Calculated properties

## Bi4Si3O12 [I-43d], B substituting for Si, 1 in 6
r²SCAN results
a: 10.21 Å
avg. dopant–NN distance (4 neighbors): 1.489 Å
relative change in volume per atom: -2.771 %

## AsNa5O4Te [No. 129]
GGA-PBEsol results
ε_∞ (isotropic average): 3.129
static refractive index n(0) averaged over directions: 1.769
birefringence n_∥ − n_⊥ relative to the optic axis: 0.003

## ordered Sn0.25Ge0.75 [No. 63], (001) surface, 6.3 Å thick hydrogen-passivated film
vdW-DF3-opt1 results
remark: doubtful: it includes the strain energy of another functional's geometry
surface energy referenced to the bulk and molecular H2: 0.437 J/m^2

## BiCs2F6 [No. 164], neutral Cs monovacancy (V_{Cs}), 27-site supercell, all Δμ = 0 relative to the elemental phases
HSE results
remark: doubtful: it includes the strain energy of another functional's geometry
ΔE_f: 4.53 eV

## AlCaF6In [No. 149], La-for-Ca substitution (La_{Ca}), 1/6 substitution
HSE results
calculated widest DOS gap near the Fermi level E_F: 4.250 eV
calculated energy gap between occupied and unoccupied states: 0.765 eV
net spin magnetic moment per cell: 1 μB
maximum local spin moment: 0.087 μB

## Mn3RhSe8 [No. 164]
GGA-PBEsol results
remark: doubtful: it includes the strain energy of another functional's geometry
formation enthalpy: -0.45 eV atom⁻¹

## CuFePt [No. 44], (010) surface, 9.1 Å thick film
GGA-PBEsol results
magnetic moment per atom: 1.12 μ_B/atom

## FePt4Zn [No. 123]
HSE results
magnetic moment per atom: 0.71 μ_B/atom